With PET-MAD-S 1.6 (machine-learned potential), we obtain for InGaBP3 (P6_3mc) a frequency of the lowest Γ-point optical mode (negative values denote imaginary frequencies) of 42.07 cm-1.
Calculations on Ti4MoWC4 (Pm) (under biaxial strain of +0.75% in the (001) plane) with r²SCAN yield a frequency of the lowest Γ-point optical mode (negative values denote imaginary frequencies) of 127.4 cm-1.
Calculations on MgZr2Si (P4/mmm) (constrained to the MgZr2Ga lattice) with r²SCAN yield a calculated band-gap energy of 0.00 eV.
Calculations on Pb4HgS3Se2 (R3m) with AM05 yield a formation energy per atom of -0.41 eV per atom.
With r²SCAN, we obtain for LaNiCuGa (R3m) a formation energy per atom of -0.43 eV per atom.
With vdW-DF3-opt2, we obtain for Cs2AgRhCl6 (P-3m1) an elastic modulus C13 of 4.35 GPa, an elastic modulus C33 of 27.53 GPa, an elastic modulus C44 of 2.00 GPa, a VRH Poisson's ratio of 0.322, an aggregate compressional wave velocity VP of 2.359 km/s and a shear sound speed (polycrystalline) of 1.210 km/s.
With r²SCAN, we obtain for Na2MgSnSe4 (I-4) (P = 0.5 GPa) a static dielectric constant κ of 7.8.
Calculations on Li2AlRhO4 (P2/m) with N12 yield a V/N of 8.6 Å³/atom.
Calculations on Y3Sb2Se (P-3m1) with r²SCAN yield a ρph(300 K) in the ab plane of 26.75 micro-ohm cm, a c-axis electron-phonon resistivity at 300 K of 36.75 micro-ohm cm, a total EPC strength λ of 0.274 and an average distance an electron travels between collisions at 300 K of 9.203 nm.
With SevenNet-0 (machine-learned potential), we obtain for Ba2MgSe2I2 (I4/mmm) (remark: without LO-TO splitting) an ω_max(Γ) of 249 cm-1.
Calculations on MgTi (Cmme) with LDA yield a formation energy per atom of 0.03 eV per atom.
With r²SCAN+SOC, we obtain for Ti2VC3 (Immm) a formation energy per atom of -0.90 eV per atom.